B2 YIn [No. 221] by PET-OMAD-S (machine-learned potential) → shear modulus (Hill average) 22.81 GPa, Young's modulus (Hill average) 60.59 GPa, elastic constant C11 68.63 GPa, elastic constant C12 53.91 GPa, elastic constant C44 46.35 GPa, Poisson's ratio (Hill average) 0.328
antifluorite Rb₂Se by GGA-PBEsol → shear modulus (Hill average) 7.03 GPa, Young's modulus (Hill average) 18.30 GPa, elastic constant C11 26.74 GPa, elastic constant C12 9.78 GPa, elastic constant C44 6.20 GPa
MgZnO₂ [No. 123] by GGA-PBEsol → shear modulus (Hill average) 96.42 GPa, Young's modulus (Hill average) 244.2 GPa, highest zone-centre vibration of the computed cell 498.5 cm⁻¹, energy of mixing from MgO and ZnO in the Fm-3m structure -8.209 meV/atom, Poisson's ratio (Hill average) 0.267, longitudinal speed of sound in a polycrystal 7.571 km/s
Mg₄Rh₃Au [No. 229] by PET-OMAD-S (machine-learned potential) → shear modulus (Hill average) 52.86 GPa, Young's modulus (Hill average) 137.6 GPa, highest zone-centre vibration of the computed cell 327.1 cm⁻¹, energy of mixing from MgRh and MgAu in the Pm-3m structure -35.03 meV/atom, Poisson's ratio (Hill average) 0.302, longitudinal speed of sound in a polycrystal 4.736 km/s
B4 ZnO, -1.5% biaxial strain parallel to (0001) by GGA-PBEsol → shear modulus (Hill average) 38.11 GPa, Young's modulus (Hill average) 105.7 GPa, elastic constant C11 204.8 GPa, elastic constant C12 132.3 GPa, elastic constant C13 121.4 GPa [measured: unstrained ZnO (P63mc): C11 209.7 GPa (single crystal), C13 105.1 GPa (single crystal); unstrained ZnO (hexagonal, P63mc): shear modulus 45 GPa (polycrystal, 293 K), Young's modulus 122 GPa (polycrystal, 293 K), C12 117.7 GPa]
CaGaSiH [No. 156] by PET-OMAD-S (machine-learned potential) → shear modulus (Hill average) 38.71 GPa, Young's modulus (Hill average) 94.33 GPa, elastic constant C11 140.1 GPa, elastic constant C12 43.87 GPa, elastic constant C13 26.82 GPa, elastic constant C33 66.62 GPa
LiZnP [No. 216] by PET-OMAD-S (machine-learned potential) → shear modulus (Hill average) 54.09 GPa, Young's modulus (Hill average) 128.3 GPa, elastic constant C11 130.5 GPa, elastic constant C12 36.93 GPa, elastic constant C44 59.58 GPa, Poisson's ratio (Hill average) 0.186
GaAl₂P₂Sb [No. 156] by DFT-LDA → shear modulus (Hill average) 43.64 GPa, Young's modulus (Hill average) 109.8 GPa, elastic constant C11 142.3 GPa, elastic constant C12 46.61 GPa, elastic constant C13 37.35 GPa
TiSiSe [No. 129] by PET-OMAD-S (machine-learned potential) → shear modulus (Hill average) 78.42 GPa, Young's modulus (Hill average) 192.4 GPa, elastic constant C11 219.0 GPa, elastic constant C12 94.56 GPa, elastic constant C13 74.81 GPa, elastic constant C33 152.2 GPa
cubic GaAs by GGA-PBEsol → shear modulus (Hill average) 43.27 GPa, Young's modulus (Hill average) 107.6 GPa, elastic constant C11 109.8 GPa, elastic constant C12 49.69 GPa, elastic constant C44 55.21 GPa [measured: shear modulus 46.6 GPa, Young's modulus 117 GPa, C11 118 GPa (cubic, single crystal, 298 K), C12 53.72 GPa (β-ZnS type, single crystal, 298 K), C44 59.5 GPa (cubic)]
B₃PN₂ [No. 44] by PET-OMAD-S (machine-learned potential) → shear modulus (Hill average) 214.1 GPa, Young's modulus (Hill average) 505.8 GPa, highest zone-centre vibration of the computed cell 1006 cm⁻¹, energy of mixing from BP and BN in the F-43m structure 439.6 meV/atom, Poisson's ratio (Hill average) 0.181, Vickers hardness (empirical estimate) 32.33 GPa
Sc₃AlN₄ [No. 139], +1% biaxial strain parallel to (001) by GGA-PBEsol → shear modulus (Hill average) 158.9 GPa, Young's modulus (Hill average) 379.2 GPa, elastic constant C11 361.9 GPa, elastic constant C12 101.8 GPa, elastic constant C13 123.7 GPa